{"compound": "wurtzite AlN", "space_group": "P63mc", "system": "Hf on Al's site next to Sc on Al's site, charge -1, spin 1, about Cs symmetry, nucleus: Al with 4 N at 1.80 to 1.91 Å, 3.2 Å from the atom with the most spin, mean of 2 alike", "method": "HSE06", "remark": "the isotropic part lacks core polarization", "smallest-magnitude principal value of the ²⁷Al hyperfine tensor [MHz]": 12.0, "intermediate-magnitude principal value of the ²⁷Al hyperfine tensor [MHz]": 12.9, "aluminum-27 A-tensor principal value with the largest magnitude [MHz]": 14.8}
{"compound": "corundum (Al2O3)", "system": "zirconium-on-aluminum substitution neighboring a lanthanum-on-aluminum substitution, charge -1, spin 1, about C1 symmetry, nucleus: Al with 6 O at 1.73 to 2.03 Å, 3.32 Å from the atom with the most spin", "method": "HSE06", "remark": "the isotropic part lacks core polarization", "smallest-magnitude principal value of the ²⁷Al hyperfine tensor [MHz]": 13.4, "intermediate-magnitude principal value of the ²⁷Al hyperfine tensor [MHz]": 13.6, "aluminum-27 A-tensor principal value with the largest magnitude [MHz]": 15.8}